Calculated properties

[LDA] ordered Mg₀.₂Zn₀.₈ (C2/m), Al atom occupying a Zn lattice site (Al(Zn)) (site 1 of 2), substitution level 1/24 (remark: doubtful: it includes the strain energy of another functional's geometry): substitution energy E_sub = 0.00 eV
[r²SCAN] CaNb2Ru3 (P4/mmm), Ir substituting for Ru (14-fold site), 1 in 12: substitution energy E_sub = 0.00 eV